Simulation summary

With r2SCAN, we obtain for the Ni2In–β-Ga2O3 (-201) interface an interface energy E_int of 0.85 J/m2.

With r2SCAN, we obtain for the HfSi–CdSe (0001) interface an interface energy E_int of 0.06 J/m2.